VSi in P213, #198, on the lattice of WSi | OFR2 | electronic density of states near the Fermi level (within about 0.2 eV) 0.539 states/eV per atom